Ba6PNBi2 [P-6m2], 2 + 2 superlattice | PBE+D4 | orientationally averaged effective hole mass (harmonic average) 0.104 mₑ
orthorhombic HfNbVTiSi8 [Amm2], 2/2 SL | LDA | calculated E_gap 0.00 eV
3C-gallium(III) phosphide | HSE06@PBE | calculated E_gap 2.28 eV; vs experiment: band gap 2.26 eV (approximate)
tetragonal ZrNbHfCN2 [P4/mmm], 1/1 SL | RPBE | density of states N(E) averaged over approximately EF ± 0.4 eV 0.334 states/eV per atom